Al2TiI6Br2 [C2/m] was studied in r2SCAN+U+rVV10, where its Ti spin moment magnitude (with SOC) equals 1.64 μB.